Simulation summary

[DFT (PBE)] Ta2CrC3 in Immm, -2% biaxial strain in the (001) plane: DOS within ~0.2 eV of E_F = 0.270 states/eV per atom, spin polarization near E_F = 7.60 %, largest on-site spin moment = 2.390 μB
[DFT (PBE)] TiMnCl6, nanosheet, biaxial in-plane strain ε = +2.4%: conduction band minimum below the vacuum level = 5.6 eV